Computed values

When KNaCu₂Se₂ (space group #164) (biaxial ε∥ = -3%, (0001) plane) is calculated with r²SCAN, the mean atomic volume is 21.0 Å³ per atom.

We ran PBEsol+D3 on InAlN2 (space group R3m) (-1.6% biaxial strain in the (10-10) plane) and found that its mean atomic volume is 12.6 Å³ per atom.